With r2SCAN+rVV10, we obtain for As4Sn3 (P-3m1, no. 164) a V/N of 27.7 Å³/atom.
Calculations on GaSn7Tl (P-43m, no. 215) with r2SCAN+rVV10 yield a bulk modulus of 43 GPa.
With r2SCAN+rVV10, we obtain for HfInTe5Y (Pm, no. 6) a computed energy band gap of 0.56 eV.
Calculations on AlO6SbSr2 (Fm-3m, no. 225) with the RPA on formation and cohesion (on r2SCAN's orbitals) yield a random-phase-approximation (RPA) formation energy of -2.84 eV atom⁻¹ and an atomisation energy per atom within the random phase approximation (RPA) of 5.21 eV atom⁻¹.
Calculations on Pt3Zr (R-3m, no. 166) with the RPA on formation and cohesion (on r2SCAN's orbitals) (remark: from hcp Zr) yield a random-phase-approximation (RPA) formation energy of -1.10 eV atom⁻¹. In the lab, Pt3Zr (P63/mmc) shows a formation enthalpy of -552 kJ/mol (298 K).
With r²SCAN, we obtain for Ni3CrTh8Si2O14 (Amm2) a G of 89 GPa and an elastic modulus of 229 GPa.
Calculations on MgBeH4 (Pnma) with r²SCAN yield a G of 25 GPa and an elastic modulus of 56 GPa.
With r2SCAN+rVV10, we obtain for Al2BiSe5 (P21/c, no. 14) a density ρ of 4.84 g/cm3, a formation energy ΔEcp relative to the most competing phases of 17 meV atom⁻¹ and a cohesive energy of 3.69 eV atom⁻¹.
With PET-MAD, harmonic, on a structure that the potential relaxed and DFT didn't, we obtain for LaMg2AsS5 (P-1) a minimum optical mode frequency at Γ from a machine-learning force field (MLFF, imaginary modes negative) of 27 cm-1, an ω_max(Γ) (MLIP, no LO-TO splitting) of 383 cm-1, a lowest phonon frequency at cell-doubling wavevectors from a machine-learning potential (negative if imaginary) of 15 cm-1, a MLIP minimum phonon frequency ω_min (negative if imaginary, otherwise 0) of 0 cm-1, a MLIP maximum phonon frequency of 383 cm-1 and a first moment of the normalised phonon DOS from a machine-learned potential of 194 cm-1.
Calculations on U2Os3Si (P63/mmc) with r²SCAN yield a G of 46 GPa and an elastic modulus of 129 GPa.
Calculations on NaLaAu2As2 (Pnnm) with r²SCAN yield a bulk modulus of 68 GPa.
Calculations on CaCr3O4 (Pm-3n, no. 223) with r2SCAN+U yield a density ρ of 4.73 g/cm3 and a formation energy ΔEcp relative to the most competing phases of 109 meV atom⁻¹.